Calculated properties

hybrid DFT (HSE06) run on GeIr4Si3Y2 (P-4m2, no. 115), neutral vacancy on the Ir sublattice (site 2 of 3), 30-atom cell, μ_i = μ_i(pure element) (remark: doubtful: it includes the strain energy of another functional's geometry) finished: ΔE_f = 2.91 eV
SG4 run on AlAsN2Ti4 (P-6m2, no. 187), neutral antisite Al on the Ti sublattice (site 1 of 2), 32-atom cell, μ_i = μ_i(pure element) (remark: doubtful: it includes the strain energy of another functional's geometry) finished: ΔE_f = 2.67 eV
DFT (PBEsol) run on Al2Ga5InN8 (P-42m, no. 111), neutral Al self-interstitial, 32-atom cell, μ_i = μ_i(pure element) finished: ΔE_f = 5.83 eV
r2SCAN+SOC run on SrZnSi (P63/mmc), neutral Sr vacancy, 24-atom cell, from the pure elements finished: ΔE_f = 3.66 eV
r2SCAN+rVV10 run on AlAu3Ca2Ga4 (P-4m2, no. 115), neutral vacancy on the Ga sublattice (site 1 of 3), 30-atom cell, μ_i = μ_i(pure element) (remark: doubtful: it includes the strain energy of another functional's geometry) finished: ΔE_f = 1.21 eV
DFT (r2SCAN) run on MoS5Te3W3 (Pm, no. 6), neutral vacancy on the S sublattice (site 5 of 5), 24-atom cell, μ_i = μ_i(pure element) (remark: doubtful: it includes the strain energy of another functional's geometry) finished: ΔE_f = 3.69 eV
MACE-MPA-0 (machine-learned potential) run on BiCu7O12 (Im-3, no. 204), neutral H interstitial, 40-atom cell, μ_i = μ_i(pure element) finished: ΔE_f = -1.01 eV
MACE-MPA-0 (machine-learned potential) run on RuTaV2 (F-43m, no. 216), neutral vacancy on the vanadium sublattice (next to 4 Ru and 4 V), 32-atom cell, μ_i = μ_i(pure element) finished: ΔE_f = 3.00 eV
DFT-LDA run on Ga2Se3 (C2/m), neutral Se vacancy (site 1 of 3), 30-atom cell, Ga-rich (remark: doubtful: it includes the strain energy of another functional's geometry) finished: ΔE_f = 1.48 eV
PET-MAD-S 1.6 (machine-learned potential) run on Cu6Ge2Y (P4/mmm, no. 123), neutral antisite Cu on the Ge sublattice, 36-atom cell, μ_i = μ_i(pure element) finished: ΔE_f = 0.64 eV
rVV10 run on MoS2Se2Ti (Pm, no. 6), neutral antisite Ti on the Mo sublattice (next to 5 S and 1 Se), 24-atom cell, μ_i = μ_i(pure element) finished: ΔE_f = -0.73 eV
PET-OMAD-S (machine-learned potential) run on Bi3La6SbTe2 (C2/m, no. 12), neutral vacancy on the Bi sublattice (site 2 of 2), 36-atom cell, μ_i = μ_i(pure element) finished: ΔE_f = 2.09 eV
DFT (r2SCAN) run on HfSeTe (P1, no. 1), neutral vacancy on the Hf sublattice (site 1 of 5), 30-atom cell, μ_i = μ_i(pure element) (remark: doubtful: it includes the strain energy of another functional's geometry) finished: ΔE_f = 5.10 eV
DFT (PBEsol) run on Cd2HgTe3 (P3m1), neutral Cd vacancy (site 4 of 4), 36-atom cell, from the pure elements (remark: doubtful) finished: ΔE_f = 2.32 eV
r2SCAN+SOC run on CdMgTe6Zn4 (P3m1, no. 156), neutral vacancy on the Cd sublattice, 48-atom cell, μ_i = μ_i(pure element) (remark: doubtful: it includes the strain energy of another functional's geometry) finished: ΔE_f = 2.20 eV
r2SCAN+D3(BJ) run on Mg3Cd2Zn2O7 (Cm), neutral Cd-on-Zn antisite (site 2 of 2), 42-atom cell, from the pure elements (remark: doubtful: it includes the strain energy of another functional's geometry) finished: ΔE_f = 1.07 eV
HSE06+D3(BJ) run on InGa2AlSe4 (P3m1), neutral Ga vacancy (site 4 of 4), 48-atom cell, from the pure elements (remark: doubtful: it includes the strain energy of another functional's geometry) finished: ΔE_f = 2.96 eV
DFT (r2SCAN) run on BaNiP2Ti (I-4m2, no. 119), neutral antisite Ti on the Ni sublattice, 25-atom cell, μ_i = μ_i(pure element) finished: ΔE_f = 0.44 eV
DFT (PBEsol) run on Hf5MoSi4 (P4/m, no. 83), neutral Mo self-interstitial, 30-atom cell, μ_i = μ_i(pure element) finished: ΔE_f = 4.30 eV
DFT (PBEsol) run on AuIn7Sr2 (P4mm, no. 99), neutral B interstitial, 30-atom cell, μ_i = μ_i(pure element) finished: ΔE_f = 2.74 eV
OFR2 run on AgAu12Zn3 (P4/mmm, no. 123), neutral vacancy on the Au sublattice (site 3 of 5), 32-atom cell, μ_i = μ_i(pure element) (remark: doubtful: it includes the strain energy of another functional's geometry) finished: ΔE_f = 0.59 eV
hybrid DFT (HSE06) run on Mo2N3Ti2 (I4/mmm, no. 139), neutral vacancy on the N sublattice (next to 4 Mo and 2 Ti), 35-atom cell, μ_i = μ_i(pure element) (remark: doubtful: it includes the strain energy of another functional's geometry) finished: ΔE_f = 2.39 eV
DFT (PBEsol) run on Al3Ga3InSb7 (P1, no. 1), neutral O interstitial, 28-atom cell, μ_i = μ_i(pure element) finished: ΔE_f = -2.09 eV
DFT (r2SCAN) run on Ba2Co2LaO8Ta (P4/mmm, no. 123), neutral vacancy on the Ba sublattice, 28-atom cell, μ_i = μ_i(pure element) finished: ΔE_f = 5.84 eV
DFT (PBEsol) run on MoPtSe6V, neutral vacancy on the Se sublattice (next to 2 Mo and 1 V) in a sheet, 27-atom cell, μ_i = μ_i(pure element) finished: ΔE_f = 2.62 eV
DFT (r2SCAN) run on Sc4Sn3 (I-43d), neutral Sc vacancy, 28-atom cell, Sn-rich finished: ΔE_f = 1.40 eV
DFT-LDA run on BiGaO3 (Pnma, no. 62), neutral antisite Ga on the Bi sublattice, 40-atom cell, μ_i = μ_i(pure element) (remark: doubtful: it includes the strain energy of another functional's geometry) finished: ΔE_f = -0.21 eV
DFT (PBEsol) run on NiRh2Ta (I4/mmm, no. 139), neutral vacancy on the Ta sublattice, 32-atom cell, μ_i = μ_i(pure element) finished: ΔE_f = 4.19 eV
r2SCAN+rVV10 run on Sc3Ir2CoSn3 (P-62m), neutral Sc vacancy, 27-atom cell, from the pure elements (remark: doubtful: it includes the strain energy of another functional's geometry) finished: ΔE_f = 4.27 eV
vdW-DF3-opt2 run on AlInN8Sc6 (Cm, no. 8), neutral vacancy on the Sc sublattice (site 5 of 6), 32-atom cell, μ_i = μ_i(pure element) (remark: doubtful: it includes the strain energy of another functional's geometry) finished: ΔE_f = 9.46 eV
DFT (r2SCAN) run on Sr2Cu4GeAs3 (P-4m2), neutral N interstitial, 30-atom cell, from the pure elements finished: ΔE_f = 0.92 eV
r2SCAN+D3(BJ) run on In3GaN4 (I-42m), neutral H interstitial, 32-atom cell, from the pure elements finished: ΔE_f = 1.12 eV